{"compound": "WTiMo2S8", "space_group": "Pmm2, No. 25", "system": "antimony atom occupying a molybdenum lattice site (SbMo) (site 2 of 2), 1/4 substitution", "method": "rVV10", "ΔE_sub [eV]": 3.9}
{"compound": "TaW3S8", "space_group": "Imm2, No. 44", "system": "chlorine atom occupying a sulfur lattice site (ClS) (site 4 of 4), 1/16 substitution", "method": "HSE06+D3(BJ)", "remark": "doubtful: it includes the strain energy of another functional's geometry", "ΔE_sub [eV]": -0.2}